Calculations on a surface Ir atom (bonded to 9 Ir, and to Cl of the adsorbate; 1.2 Å below the adsorbate-free surface's top heavy atom) beside intact adsorbed SiCl2 on Ir(111), with a quarter layer of O in fcc hollows (2×2) (coverage 0.98 per nm²) with r2SCAN ΔSCF on r2SCAN+rVV10 geometries (remark: its lab check passed, but had no case like this; a bond of the surface opens) yield an Ir 4f7/2 binding energy (referenced to the Fermi level, calibrated to one measured line) of 60.42 eV, an Ir 4f7/2 binding energy shift relative to the substrate peak of -0.39 eV, an initial-state component of the Ir 4f7/2 binding energy shift with respect to the substrate line of -0.42 eV and a final-state (screening) contribution to the Ir 4f7/2 binding energy shift from the substrate line of 0.03 eV.